At the r²SCAN level, Pd_Ni in cubic Zn2NiCo [Fm-3m, no. 225] (on 1 of 8 sublattice sites) shows a substitution energy of -0.34 eV.
According to r²SCAN, the (100) facet of tetragonal SnPb3Se4 [I4/mmm, no. 139] (9.1 Å slab) has a theoretical smallest direct gap of 0.650 eV.
According to PET-OMAD-S (machine-learned potential), SrYSb [I4/mmm] has a volume of 31.9 Å³ per atom.
At the DFT-LDA level, Y substituting for Zr in Zr2Si [I4/mcm] (25% Y) shows a density of states within about 0.4 eV of the Fermi level of 0.939 states/eV per atom.
At the PET-MAD-S 1.6 (machine-learned potential) level, the (100) facet of orthorhombic Ga3Pd [Cmcm, no. 63] (8.5 Å slab) shows a surface energy of 0.93 J/m².
According to r²SCAN, the (101) surface of Ta4VMn5 [P4/mmm] (11.7 Å film) has a mean distance to the nearest neighbour of 2.494 Å, a distance between the film's outermost nuclei of 11.08 Å and a shortest distance between two atoms of 2.257 Å.
At the GGA-PBEsol level, the (010) facet of monoclinic Sn2PtLa2 [C2/m, no. 12] (4.6 Å slab) shows a surface energy of 1.13 J/m².
According to AM05, a thin film exposing the (010) face of Al2Sr3Ge2 (ca. 7 Å thick) has a theoretical band gap of 0.00 eV.
According to HSE, the (11-20) facet of hexagonal Sc2NS [P63/mmc, no. 194] (8.3 Å slab) has a density of states within about 0.2 eV of the Fermi level of 0.213 states/eV per atom.
At the LAK level, Zr_Sb^0 (next to 3 Ti and 3 Zr) in trigonal Ti3ZrSb2P2 [P3m1, no. 156] (32-atom supercell) shows a density of states within about 0.4 eV of the Fermi level of 0.547 states/eV per atom.
According to vdW-DF2, CaY2Te3 [P-3m1] (remark: doubtful: it includes the strain energy of another functional's geometry) has a formation energy of -1.38 eV per atom.
According to TPSS, AlB2-type TiB2 has a density of states within about 0.4 eV of the Fermi level of 0.141 states/eV per atom.
At the HSE12s level, trigonal In3Ag3Ni4 [P-3m1, no. 164] shows a density of states within about 0.4 eV of the Fermi level of 0.372 states/eV per atom.
At the WC level, Au substituting for Mg in MgRh4Zn2In [P4/mmm] (1 in 4) shows a density of states within about 0.4 eV of the Fermi level of 0.568 states/eV per atom.
At the MACE-MPA-0 (machine-learned potential) level, Mn_Pt in L12 Pt3Ti [Pm-3m, no. 221] (on 1 of 24 sublattice sites) shows a substitution energy of 0.55 eV.
At the r²SCAN+rVV10 level, Ni_Co in tetragonal CoVSrP2 [I-4m2, no. 119] (on 1 of 5 sublattice sites) shows a density of states within about 0.4 eV of the Fermi level of 0.538 states/eV per atom, a spin polarisation near the Fermi level of -0.93 %, a net spin moment of the cell of 10.35 μB and a largest spin moment on one atom of 1.293 μB.
At the SOGGA level, Ba6IrO2 [C2/m] shows a density of states within about 0.2 eV of the Fermi level of 0.723 states/eV per atom.
At the GGA-PBEsol level, the (010) facet of monoclinic Zn3Mg2S4Se [Cm, no. 8] (5.9 Å slab) shows an ionization energy of 5.99 eV.
According to DFT-LDA, Ga2Al5P7 [R3m] has a theoretical widest gap near the Fermi level of 1.401 eV and a theoretical gap between filled and empty levels of 1.401 eV.
At the MS0 level, the (11-20) facet of hexagonal AlAgZr [P63/mmc, no. 194] (6.8 Å slab) shows a work function of 4.40 eV.
As measured, undoped SnZnCu2Se4 (kesterite, I-4) has a band gap of 1.0 eV (approximate value). According to HSE, substitutional vanadium on the copper site (site 1 of 2) in kesterite SnZnCu2Se4 [I-4, no. 82] (on 1 of 8 sublattice sites) (remark: doubtful: the moment doesn't fit the electron count, so bands are partly filled on this k-mesh) has a theoretical widest gap near the Fermi level of 0.682 eV, a theoretical gap between filled and empty levels of 0.000 eV, a net spin moment of the cell of 3.25 μB and a largest spin moment on one atom of 2.564 μB.
At the r²SCAN level, the (001) surface of PtNiSi [P4/nmm] (12.0 Å film) shows a surface energy of 1.84 J/m².
At the vdW-DF2 level, monoclinic Zn3Pd4Sc2 [C2/m, no. 12] shows a density of states within about 0.4 eV of the Fermi level of 0.382 states/eV per atom.
According to HSE, V_O^0 in tetragonal AuRb5O2Po [P4/mmm, no. 123] (36-atom supercell) (remark: doubtful: a label or description may not fit the structure that was computed) has a mean outward shift of the defect site's first shell of neighbours of -0.122 Å.